Computed values

[r²SCAN] CrPd2Au (P4/mmm): bulk modulus = 159 GPa
[r²SCAN] Cr2Co9Ni (P4/mmm): magnetic moment = 0.7 μB/atom